Simulation summary

Within r2SCAN meta-GGA, PaRuPt₂ (space group #123) is found to have a Vzz(Pt) of -13.7 ×10²¹ V/m² and a quadrupole asymmetry parameter for platinum of 0.25.

193Ir Mössbauer spectroscopy of La₂RhIr (space group #11) was studied in r2SCAN meta-GGA, where its Ir quadrupole splitting equals 3.06 mm/s, its Vzz(Ir) equals 18.8 ×10²¹ V/m² and its quadrupole asymmetry parameter for iridium equals 0.58.

Within r2SCAN meta-GGA, LaAuOTe (space group Cmme) is found to have a Vzz(Au) of -28.0 ×10²¹ V/m² and a quadrupole asymmetry parameter for gold of 0.37.

Within r2SCAN with spin–orbit coupling, MnPd₇Ge₂ (space group #139) is found to have a magnetic anisotropy constant K of -0.19 MJ/m³ and a magnetocrystalline anisotropy (MCA) of -0.19 meV per magnetic atom.

Within r2SCAN meta-GGA, 193Ir Mössbauer spectroscopy of Nb₁₂IrAu₃ (space group #47) is found to have an Ir quadrupole splitting of -0.23 mm/s, a Vzz(Ir) of -1.52 ×10²¹ V/m² and a quadrupole asymmetry parameter for iridium of 0.01.

Li₂As (space group #190) was studied in r2SCAN meta-GGA, where its luminous transmittance of a 10 nm thick film equals 65 %.

Y3GaN (space group Cmcm) was studied in r2SCAN meta-GGA, where its magnetization M equals 0.00 μB/atom.

Sr₂CrUO₆ (space group #14) was studied in r2SCAN+U, where its magnetization M equals 0.00 μB/atom.

Within r2SCAN with HSE06 band edges, Cl on O's site in Lu3Ga5O12 (space group Ia-3d) (in the growth that favours it most) is found to have a charge-state +1 formation energy (EF at the VB maximum) of -1.19 eV.

Within r2SCAN meta-GGA, Cr2Rh6Pd (space group C2/m) is found to have a mean spins by Hirshfeld partitioning (Cr) of 2.89 μB.

Within r2SCAN meta-GGA, La₂RhAl₄Ge₂ (space group #139) is found to have an average volume per atom of 20.8 Å³ per atom.

Within r2SCAN meta-GGA, SrAlRuO₆ (space group #149) is found to have a u_rms,∥c(O, 298 K) of 0.102 angstrom and a square root of the mean-square displacement (MSD) of O along an axis normal to c at 298 K of 0.099 angstrom.

A Cl monovacancy (V_Cl) in Cd₂AsCl₂ (space group #14) (site multiplicity 4, Wyckoff letter e, coordinates 0.42 0.2 0.92) was studied in HSE06 hybrid DFT, where its transition level ε(-1/-3) measured from the VBM equals 1.87 eV and its transition level ε(-1/-3) measured down from the CBM equals 0.04 eV.

BaIrAl (space group Pnma) was studied in r2SCAN meta-GGA, where its quadrupole asymmetry parameter for barium equals 0.12, its Vzz(Ir) equals -9.68 ×10²¹ V/m² and its quadrupole asymmetry parameter for iridium equals 0.89.

Ti8CN3 (space group C2/m) was studied in r2SCAN meta-GGA, where its electron population outside the atomic regions per formula unit equals 0.11.

BaAuSn₂As (space group #63) was studied in r2SCAN+rVV10, where its Au NQCC (absolute value) equals 199 MHz and its position of the highest-frequency peak in the gold NQR spectrum equals 106 MHz.

Within HSE06 with spin–orbit coupling, hole-type charge carriers in ZnS (space group #156) is found to have a 300 K Seebeck coefficient when doped to 1e+18 carriers per cubic centimeter of 547 uV/K, a 300 K Seebeck coefficient when doped to 1e+19 carriers per cubic centimeter of 352 uV/K and a 300 K Seebeck coefficient when doped to 1e+20 carriers per cubic centimeter of 178 uV/K.

Within r2SCAN+U, WP₃O₉ (space group #9) (T = 300 K) is found to have a lattice thermal conductivity along the a axis of 1.3 W/m·K.

A vanadium-on-Ga antisite defect in GaVO₄ (space group #12) was studied in r2SCAN with HSE06 band edges, where its transition level ε(0/-1) measured down from the CBM equals 0.69 eV.

Within r2SCAN meta-GGA, Ti₃Ir₂Ga₃ (space group #189) is found to have an Ir NQCC (absolute value) of 195 MHz and a position of the highest-frequency peak in the iridium NQR spectrum of 97.4 MHz.

Within r2SCAN with spin–orbit coupling, Pb₂O₃ (space group #63) (remark: The undoped crystal's own electrons and holes change the coefficient by 10 μV/K or more up to 10¹⁸ per cm³ at 900 K, and the second set's often at heavier doping and lower temperature too. Those values hang on the gap, and on giving electrons and holes the same relaxation time. r2SCAN usually makes a gap too narrow. HSE06 gives these bands a gap of 1.86 eV) is found to have an electrical conductivity per relaxation time σ/τ of the undoped material at 600 K of 3.9e-05 ×10¹⁸ per Ω m s.

Within r2SCAN with HSE06's shift, glassy In₁₇Sb₁₃Se₇₀ is found to have a calculated Eg (Tauc) of 1.449 eV and a refractive index n at λ = 1550 nm of 2.900.

Y3SbS (space group Cmcm) was studied in r2SCAN+rVV10, where its S NQCC (absolute value) equals 4.11 MHz and its position of the highest-frequency peak in the sulfur NQR spectrum equals 2.28 MHz.

the Pm3̄m TlCl(110)/R3̄m Bi₂Te₃(0001) heterojunction was studied in r2SCAN+rVV10 with HSE06 band edges, where its barrier height for holes going from TlCl to Bi₂Te₃ equals -0.60 eV and its barrier height for electrons going from Bi₂Te₃ to TlCl equals 1.53 eV.